DFT results

[GGA-PBEsol] AuGa (Pnma), (100) slab, 9.1 Å film: E_surf = 1.03 J/m^2